Simulation summary

r2SCAN+rVV10 gives rearranged, initially bare β-Ga2O3(010) with 10.2 O/nm² each replaced by 2 F (1.37 nm² supercell) (remark: a rebuilt layer, which a real surface needn't reach) a mean Bader charge before modification of surface Ga bonded to 4 F of the added atoms of 1.94 e, a mean Bader charge of surface Ga bonded to 4 added F, after modification of 2.14 e, an initial mean bond distance to back-bonded O neighbors, intact bonds, for surface Ga that takes up 4 added F of 1.927 Å and a dbb(Ga–O), mean over intact back bonds, after modification, surface Ga bonded to 4 added F of 1.918 Å.

r2SCAN+rVV10 gives H-covered Ni(100) at a coverage of 25.0 H atoms/nm², starting from the clean surface (0.96 nm² supercell) (remark: a rebuilt layer, which a real surface needn't reach; its electronic state is in doubt) a mean Bader charge before modification of surface Ni bonded to 3 H of the added atoms of 0.00 e, a mean Bader charge of surface Ni bonded to 3 added H, after modification of 0.15 e, a mean d(Ni–Ni) of intact back bonds, pre-modification, surface Ni receiving 3 added H of 2.436 Å and a mean bond distance from surface Ni carrying 3 added H to its back-bonded Ni neighbours, intact bonds, after modification of 2.507 Å.